First-principles data

Formula	Case	Functional	Remark	Result
abstraction reaction Cu(dmap)2 + OH -> Cu(CH3N(CH3)CH2C(CH3)O)(dmap) + H2O (gas phase)	dmap: 1-dimethylamino-2-propoxide	transition-state theory with Eckart tunneling on ωB97M-V//ωB97X-D3(BJ)	not checked against measurements; spin-contaminated; overstated, as the saddle lies below the reactants	log10 of the bimolecular rate constant in cm³/(molecule·s) at 100 °C (high-pressure limit) -9.7; log10 of the bimolecular rate constant in cm³/(molecule·s) at 200 °C (high-pressure limit) -10.4; log10 of the bimolecular rate constant in cm³/(molecule·s) at 300 °C (high-pressure limit) -10.9; log10 of the bimolecular rate constant in cm³/(molecule·s) at 400 °C (high-pressure limit) -11.3
the gas-phase ligand exchange Ru(Me-amd)2(CO)2 + SiH(CH3)3 → RuH(Me-amd)(CO)2 + Si(CH3)3(N(C(CH3)(NCH3))(CH3))	Me-amd: N,N'-dimethylacetamidinate	transition-state theory with Eckart tunneling on PBE0-D3(BJ)//ωB97X-D3(BJ)	not checked against measurements; part of the path wasn't followed, so the barrier may be higher	log10 of the bimolecular rate constant in cm³/(molecule·s) at 100 °C (high-pressure limit) -30.3; log10 of the bimolecular rate constant in cm³/(molecule·s) at 200 °C (high-pressure limit) -27.6; log10 of the bimolecular rate constant in cm³/(molecule·s) at 300 °C (high-pressure limit) -25.7; log10 of the bimolecular rate constant in cm³/(molecule·s) at 400 °C (high-pressure limit) -24.4
gas-phase protolysis Ir(CH2CHCHCH2)Cp + N2H4 → Ir(CH2CHCHCH2)(NH2NH) + CpH	-	transition-state theory with Eckart tunneling on r²SCAN-D4//ωB97X-D3(BJ)	the same calculation in ωB97M-V missed its lab check on rates	log10 of the bimolecular rate constant in cm³/(molecule·s) at 100 °C (high-pressure limit) -30.2; log10 of the bimolecular rate constant in cm³/(molecule·s) at 200 °C (high-pressure limit) -27.0; log10 of the bimolecular rate constant in cm³/(molecule·s) at 300 °C (high-pressure limit) -24.8; log10 of the bimolecular rate constant in cm³/(molecule·s) at 400 °C (high-pressure limit) -23.3
gas-phase protolysis Pt(CH3)3Cp + CH3OH → Pt(CH3O)(CH3)3 + CpH	-	transition-state theory with Eckart tunneling on PW6B95-D3(BJ)//ωB97X-D3(BJ)	the same calculation in ωB97M-V missed its lab check on rates	log10 of the bimolecular rate constant in cm³/(molecule·s) at 100 °C (high-pressure limit) -29.3; log10 of the bimolecular rate constant in cm³/(molecule·s) at 200 °C (high-pressure limit) -26.0; log10 of the bimolecular rate constant in cm³/(molecule·s) at 300 °C (high-pressure limit) -24.1; log10 of the bimolecular rate constant in cm³/(molecule·s) at 400 °C (high-pressure limit) -22.7
protonolysis reaction TaBr4Cl(g) + HCl(g) → TaBr3Cl2(g) + HBr(g)	-	transition-state theory with Eckart tunneling on PW6B95-D3(BJ)//ωB97X-D3(BJ)	the same calculation in ωB97M-V missed its lab check on rates	log10 of the bimolecular rate constant in cm³/(molecule·s) at 100 °C (high-pressure limit) -15.5; log10 of the bimolecular rate constant in cm³/(molecule·s) at 200 °C (high-pressure limit) -15.0; log10 of the bimolecular rate constant in cm³/(molecule·s) at 300 °C (high-pressure limit) -14.6; log10 of the bimolecular rate constant in cm³/(molecule·s) at 400 °C (high-pressure limit) -14.3
gas-phase abstraction Ru(C6H6)(chd) + Br → Ru(cyclo[CH2CHCHCHCHCH])(C6H6) + HBr	chd: 1,3-cyclohexadiene	transition-state theory with Eckart tunneling on PW6B95-D3(BJ)//ωB97X-D3(BJ)	not checked against measurements; overstated, as the saddle lies below the reactants; the pair may be trapped as a complex	log10 of the bimolecular rate constant in cm³/(molecule·s) at 100 °C (high-pressure limit) -9.6; log10 of the bimolecular rate constant in cm³/(molecule·s) at 200 °C (high-pressure limit) -9.6; log10 of the bimolecular rate constant in cm³/(molecule·s) at 300 °C (high-pressure limit) -9.8; log10 of the bimolecular rate constant in cm³/(molecule·s) at 400 °C (high-pressure limit) -10.1
gas-phase abstraction from IrH(PF3)4 by CH3 to form Ir(PF3)4 and CH4	-	transition-state theory with Eckart tunneling on PW6B95-D3(BJ)//ωB97X-D3(BJ)	not checked against measurements; overstated, as the saddle lies below the reactants; strong spin-orbit coupling is left out	log10 of the bimolecular rate constant in cm³/(molecule·s) at 100 °C (high-pressure limit) -12.7; log10 of the bimolecular rate constant in cm³/(molecule·s) at 200 °C (high-pressure limit) -12.8; log10 of the bimolecular rate constant in cm³/(molecule·s) at 300 °C (high-pressure limit) -12.9; log10 of the bimolecular rate constant in cm³/(molecule·s) at 400 °C (high-pressure limit) -12.9
protonolysis reaction IrCl3(g) + H2O2(g) → Ir(OOH)Cl2(g) + HCl(g)	-	transition-state theory with Eckart tunneling on CCSD(T)//ωB97X-D3(BJ)	the same calculation in ωB97M-V missed its lab check on rates; overstated, as the saddle lies below the reactants; strong spin-orbit coupling is left out; its basis overbinds saddles with such heavy atoms, so the barrier is probably too low	log10 of the bimolecular rate constant in cm³/(molecule·s) at 100 °C (high-pressure limit) -13.1; log10 of the bimolecular rate constant in cm³/(molecule·s) at 200 °C (high-pressure limit) -13.3; log10 of the bimolecular rate constant in cm³/(molecule·s) at 300 °C (high-pressure limit) -13.5; log10 of the bimolecular rate constant in cm³/(molecule·s) at 400 °C (high-pressure limit) -13.5
gas-phase reaction Pt(CH3)2(cod) + SiCl4 → Pt(CH3)Cl(cod) + SiCl3CH3	cod: 1,5-cyclooctadiene	transition-state theory with Eckart tunneling on ωB97M-V//ωB97X-D3(BJ)	not checked against measurements; part of the path wasn't followed, so the barrier may be higher	log10 of the bimolecular rate constant in cm³/(molecule·s) at 100 °C (high-pressure limit) -32.8; log10 of the bimolecular rate constant in cm³/(molecule·s) at 200 °C (high-pressure limit) -29.2; log10 of the bimolecular rate constant in cm³/(molecule·s) at 300 °C (high-pressure limit) -26.9; log10 of the bimolecular rate constant in cm³/(molecule·s) at 400 °C (high-pressure limit) -25.2
gas-phase ligand-exchange reaction VCl4 + SiH2Cl2 → VHCl3 + SiHCl3	-	transition-state theory with Eckart tunneling on PBE0-D3(BJ)//ωB97X-D3(BJ)	not checked against measurements	log10 of the bimolecular rate constant in cm³/(molecule·s) at 100 °C (high-pressure limit) -26.7; log10 of the bimolecular rate constant in cm³/(molecule·s) at 200 °C (high-pressure limit) -24.1; log10 of the bimolecular rate constant in cm³/(molecule·s) at 300 °C (high-pressure limit) -22.4; log10 of the bimolecular rate constant in cm³/(molecule·s) at 400 °C (high-pressure limit) -21.2
gas-phase ligand-exchange reaction Ti(CH3)Cl3 + Al(C2H5)3 → Ti(C2H5)Cl3 + Al(C2H5)2(CH3)	-	transition-state theory with Eckart tunneling on PW6B95-D3(BJ)//ωB97X-D3(BJ)	not checked against measurements	log10 of the bimolecular rate constant in cm³/(molecule·s) at 100 °C (high-pressure limit) -16.9; log10 of the bimolecular rate constant in cm³/(molecule·s) at 200 °C (high-pressure limit) -16.8; log10 of the bimolecular rate constant in cm³/(molecule·s) at 300 °C (high-pressure limit) -16.7; log10 of the bimolecular rate constant in cm³/(molecule·s) at 400 °C (high-pressure limit) -16.6
protonolysis reaction Ir(CH3O)F5(g) + CH3OH(g) → Ir(CH3O)2F4(g) + HF(g)	-	transition-state theory with Eckart tunneling on r²SCAN-D4//ωB97X-D3(BJ)	the same calculation in ωB97M-V missed its lab check on rates; one step's saddle wasn't found in DFT; strong spin-orbit coupling is left out	log10 of the bimolecular rate constant in cm³/(molecule·s) at 100 °C (high-pressure limit) -29.1; log10 of the bimolecular rate constant in cm³/(molecule·s) at 200 °C (high-pressure limit) -25.7; log10 of the bimolecular rate constant in cm³/(molecule·s) at 300 °C (high-pressure limit) -23.5; log10 of the bimolecular rate constant in cm³/(molecule·s) at 400 °C (high-pressure limit) -21.9
gas-phase formation of Ni(SiCl3)Cl and HCl from NiCl2 and SiHCl3 by silylation	-	transition-state theory with Eckart tunneling on ωB97M-V//ωB97X-D3(BJ) (ωB97X-V for some structures)	not checked against measurements; needs a change of spin, so may be far slower; another path, which needs no crossing of spins, may set the rate	base-10 logarithm of the bimolecular rate constant in cm³ molecule⁻¹ s⁻¹ for the singlet path at 100 °C in the high-pressure limit -27.0; base-10 logarithm of the bimolecular rate constant in cm³ molecule⁻¹ s⁻¹ for the singlet path at 200 °C in the high-pressure limit -24.2; base-10 logarithm of the bimolecular rate constant in cm³ molecule⁻¹ s⁻¹ for the singlet path at 300 °C in the high-pressure limit -22.3; base-10 logarithm of the bimolecular rate constant in cm³ molecule⁻¹ s⁻¹ for the singlet path at 400 °C in the high-pressure limit -20.9
protonolysis reaction WF6(g) + CH3SH(g) → W(CH3S)F5(g) + HF(g)	-	transition-state theory with Eckart tunneling on PW6B95-D3(BJ)//ωB97X-D3(BJ)	the same calculation in ωB97M-V missed its lab check on rates	log10 of the bimolecular rate constant in cm³/(molecule·s) at 100 °C (high-pressure limit) -27.0; log10 of the bimolecular rate constant in cm³/(molecule·s) at 200 °C (high-pressure limit) -24.3; log10 of the bimolecular rate constant in cm³/(molecule·s) at 300 °C (high-pressure limit) -22.5; log10 of the bimolecular rate constant in cm³/(molecule·s) at 400 °C (high-pressure limit) -21.2
protonolysis reaction Ta(CH3)3Cl2(g) + PH3(g) → Ta(CH3)3(PH2)Cl(g) + HCl(g)	-	transition-state theory with Eckart tunneling on ωB97M-V//ωB97X-D3(BJ)	this method missed its lab check on rates	log10 of the bimolecular rate constant in cm³/(molecule·s) at 100 °C (high-pressure limit) -34.2; log10 of the bimolecular rate constant in cm³/(molecule·s) at 200 °C (high-pressure limit) -29.8; log10 of the bimolecular rate constant in cm³/(molecule·s) at 300 °C (high-pressure limit) -26.8; log10 of the bimolecular rate constant in cm³/(molecule·s) at 400 °C (high-pressure limit) -24.7
bimolecular gas-phase abstraction step O + Si(OCH3)4 → Si(OCH2)(OCH3)3 + OH	-	transition-state theory with Eckart tunneling on PBE0-D3(BJ)//ωB97X-D3(BJ)	-	log10 of the bimolecular rate constant in cm³/(molecule·s) at 100 °C (high-pressure limit) -10.2; log10 of the bimolecular rate constant in cm³/(molecule·s) at 200 °C (high-pressure limit) -10.5; log10 of the bimolecular rate constant in cm³/(molecule·s) at 300 °C (high-pressure limit) -10.6; log10 of the bimolecular rate constant in cm³/(molecule·s) at 400 °C (high-pressure limit) -10.7
vapor-phase protonolysis MeCpRh(chd) + PH3 → Rh(PH2)(chd) + MeCpH	MeCpH: 1-methylcyclopentadiene, chd: 1,3-cyclohexadiene	transition-state theory with Eckart tunneling on PBE0-D3(BJ)//ωB97X-D3(BJ)	the same calculation in ωB97M-V missed its lab check on rates	log10 of the bimolecular rate constant in cm³/(molecule·s) at 100 °C (high-pressure limit) -29.8; log10 of the bimolecular rate constant in cm³/(molecule·s) at 200 °C (high-pressure limit) -25.2; log10 of the bimolecular rate constant in cm³/(molecule·s) at 300 °C (high-pressure limit) -22.9; log10 of the bimolecular rate constant in cm³/(molecule·s) at 400 °C (high-pressure limit) -21.5
protonolysis reaction B(CH3)3(g) + PH3(g) → CH3B(CH3)PH2(g) + CH4(g)	-	transition-state theory with Eckart tunneling on CCSD(T)//ωB97X-D3(BJ)	the same calculation in ωB97M-V missed its lab check on rates	log10 of the bimolecular rate constant in cm³/(molecule·s) at 100 °C (high-pressure limit) -30.9; log10 of the bimolecular rate constant in cm³/(molecule·s) at 200 °C (high-pressure limit) -27.4; log10 of the bimolecular rate constant in cm³/(molecule·s) at 300 °C (high-pressure limit) -24.9; log10 of the bimolecular rate constant in cm³/(molecule·s) at 400 °C (high-pressure limit) -23.2
the gas-phase protolysis Ru(NH2)Cl3 + NH3 → Ru(NH2)2Cl2 + HCl	-	transition-state theory with Eckart tunneling on CCSD(T)//ωB97X-D3(BJ)	the same calculation in ωB97M-V missed its lab check on rates; the pair may be trapped as a complex; its basis overbinds saddles with such heavy atoms, so the barrier is probably too low	log10 of the bimolecular rate constant in cm³/(molecule·s) at 100 °C (high-pressure limit) -15.0; log10 of the bimolecular rate constant in cm³/(molecule·s) at 200 °C (high-pressure limit) -14.7; log10 of the bimolecular rate constant in cm³/(molecule·s) at 300 °C (high-pressure limit) -14.5; log10 of the bimolecular rate constant in cm³/(molecule·s) at 400 °C (high-pressure limit) -14.3
gas-phase protolysis MoCp2Cl2 + N2H4 → Mo(NH2NH)CpCl2 + CpH	-	transition-state theory with Eckart tunneling on PW6B95-D3(BJ)//ωB97X-D3(BJ)	the same calculation in ωB97M-V missed its lab check on rates; needs a change of spin, so may be far slower; a far lower saddle may exist	log10 k_HPL (triplet pathway, T = 100 °C, k in cm³/molecule/s) -28.2; log10 k_HPL (triplet pathway, T = 200 °C, k in cm³/molecule/s) -25.3; log10 k_HPL (triplet pathway, T = 300 °C, k in cm³/molecule/s) -23.4; log10 k_HPL (triplet pathway, T = 400 °C, k in cm³/molecule/s) -22.0
the gas-phase ligand exchange Ni(CH2CHCH2)Cp + SiCl4 → NiCpCl + SiCl3CH2CHCH2	-	transition-state theory with Eckart tunneling on r²SCAN-D4//ωB97X-D3(BJ)	not checked against measurements; needs a change of spin, so may be far slower; another path, which needs no crossing of spins, may set the rate	log10 k_HPL (triplet pathway, T = 100 °C, k in cm³/molecule/s) -34.1; log10 k_HPL (triplet pathway, T = 200 °C, k in cm³/molecule/s) -29.9; log10 k_HPL (triplet pathway, T = 300 °C, k in cm³/molecule/s) -27.2; log10 k_HPL (triplet pathway, T = 400 °C, k in cm³/molecule/s) -25.3
gas-phase ligand-exchange reaction WO2Cl2 + BBr3 → WO2BrCl + BBr2Cl	-	transition-state theory with Eckart tunneling on PBE0-D3(BJ)//ωB97X-D3(BJ)	not checked against measurements	log10 of the bimolecular rate constant in cm³/(molecule·s) at 100 °C (high-pressure limit) -19.5; log10 of the bimolecular rate constant in cm³/(molecule·s) at 200 °C (high-pressure limit) -18.6; log10 of the bimolecular rate constant in cm³/(molecule·s) at 300 °C (high-pressure limit) -18.1; log10 of the bimolecular rate constant in cm³/(molecule·s) at 400 °C (high-pressure limit) -17.6
gas-phase ligand-exchange reaction MoOF4 + SiCl4 → MoOClF3 + SiCl3F	-	transition-state theory with Eckart tunneling on PW6B95-D3(BJ)//ωB97X-D3(BJ)	not checked against measurements; part of the path wasn't followed, so the barrier may be higher	log10 of the bimolecular rate constant in cm³/(molecule·s) at 100 °C (high-pressure limit) -24.7; log10 of the bimolecular rate constant in cm³/(molecule·s) at 200 °C (high-pressure limit) -22.6; log10 of the bimolecular rate constant in cm³/(molecule·s) at 300 °C (high-pressure limit) -21.2; log10 of the bimolecular rate constant in cm³/(molecule·s) at 400 °C (high-pressure limit) -20.2
protonolysis reaction PtF6(g) + HI(g) → PtF5I(g) + HF(g)	-	transition-state theory with Eckart tunneling on CCSD(T)//ωB97X-D3(BJ)	the same calculation in ωB97M-V missed its lab check on rates; in ωB97M-V at 300 °C it's limited by collisions, so only an upper bound; one step's saddle wasn't found in DFT; overstated, as the saddle lies below the reactants; strong spin-orbit coupling is left out; its basis overbinds saddles with such heavy atoms, so the barrier is probably too low	log10 of the bimolecular rate constant in cm³/(molecule·s) at 100 °C (high-pressure limit) -9.6; log10 of the bimolecular rate constant in cm³/(molecule·s) at 200 °C (high-pressure limit) -9.6; log10 of the bimolecular rate constant in cm³/(molecule·s) at 300 °C (high-pressure limit) -9.5; log10 of the bimolecular rate constant in cm³/(molecule·s) at 400 °C (high-pressure limit) -9.5